Calculated properties

r2SCAN+U gives CaLaV2O6 (space group Pm, No. 6) a 5d-projected electron count per La site in the occupied bands of 1.2, an occupied La 5d band centre relative to the VBM of -4.91 eV, a 4f-projected electron count per La site in the occupied bands of 0.2, an occupied La 4f band centre relative to the VBM of -3.78 eV, a 3d-projected electron count per V site in the occupied bands of 3.0 and an occupied V 3d band centre relative to the VBM of -3.57 eV.